amorphous 2:3:1 indium-gallium-zinc oxide, O atom (bonded to 3 In and 1 Ga; 3.03 Å from the defect) at interstitial H (charge +1; as a hydroxyl; nearest metals Ga at 2.5 Å, In at 2.6 Å, In at 2.8 Å, In at 2.8 Å and In at 3.1 Å)
functional: HSE06 on r2SCAN geometries
remark: such values missed their lab check; a learned potential made the glass
¹⁷O quadrupolar coupling constant C_Q: -2.74 MHz

non-crystalline Ga-Zn oxide of metal composition Ga:Zn = 1:1, O atom (bonded to 1 Ga and 3 Zn; 3.62 Å from the defect) at an O vacancy holding one H (charge +1; as H on metal; the missing O was bonded to 2 Ga and 1 Zn; nearest metals Zn at 1.9 Å, Ga at 2.0 Å, Ga at 3.1 Å, Zn at 3.3 Å and Zn at 3.5 Å)
functional: LAK on r2SCAN geometries
remark: such values missed their lab check; a learned potential made the glass
¹⁷O quadrupolar coupling constant C_Q: 4.22 MHz

amorphous In-Ga oxide (In:Ga = 2:1), O atom (bonded to 2 In and 1 Ga at 1.86 to 2.07 Å), defect-free, quenched sample 3
functional: HSE06 on r2SCAN geometries
remark: such values missed their lab check; a learned potential made the glass
¹⁷O quadrupolar coupling constant C_Q: 5.45 MHz

amorphous In-Ga-Zn oxide (In:Ga:Zn = 2:1:1), O atom (bonded to 3 In; 3.33 Å from the defect) at two interstitial H from a split H2 (charge 0; as one H on metal and a hydroxyl; the metals nearest to either H are In at 1.7 Å, Zn at 2.5 Å, Ga at 2.6 Å, In at 2.6 Å and Ga at 3.0 Å)
functional: LAK on r2SCAN geometries
remark: such values missed their lab check; a learned potential made the glass; the structure isn't a minimum in HSE06
¹⁷O quadrupolar coupling constant C_Q: 4.70 MHz